* loss of one H atom from adsorbed BH3 to the Mo(110) surface, leaving BH2* and H*, at a boron precoverage of 23.2 atoms per nm², 1.12 nm² cell: harmonic transition-state theory on r²SCAN+rVV10//rev-vdW-DF2 (remark: the same calculation in rev-vdW-DF2 missed its lab check on clean surfaces' barriers; an adsorbed state may be short-lived) log10(k_rev/s⁻¹) at 300 °C, per site at unit coverages 8.6
* the reaction CH* → C* + H* on Si/Ti-terminated C54-TiSi2(131) (axes a < b < c): harmonic transition-state theory on RPBE//rev-vdW-DF2 (remark: the surface itself rearranges) log10(k_rev/s⁻¹) at 300 °C, per site at unit coverages 6.8
* decomposition of adsorbed SiH3N(C(CH3)(NCH3))(CH3) to adsorbed N,N'-dimethylacetamidinate and adsorbed SiH3 over Ru(10-11), Me-amd: N,N'-dimethylacetamidinate: harmonic transition-state theory on RPBE//rev-vdW-DF2 (remark: it probably has a faster way to split; only an estimate, as no saddle converged; a reactant or product has no intact minimum) log10(k_rev/s⁻¹) at 300 °C, per site at unit coverages -9.9
* B–O bond cleavage in adsorbed BO, leaving B* and O*, on tetragonal MoSi2(112) with Si termination: harmonic transition-state theory on optB88-vdW//rev-vdW-DF2 (remark: the same calculation in rev-vdW-DF2 missed its lab check on barriers; the surface itself rearranges; an adsorbed atom has sunk below the surface; a lower path, on which other bonds change too, may exist) log10(k_rev/s⁻¹) at 300 °C, per site at unit coverages -0.6
* elementary step AlH(N(CH3)3)* → Al(N(CH3)3)* + H* over Rh(111): harmonic transition-state theory on rev-vdW-DF2 (remark: this method missed its lab check on barriers) log10(k_rev/s⁻¹) at 300 °C, per site at unit coverages 12.3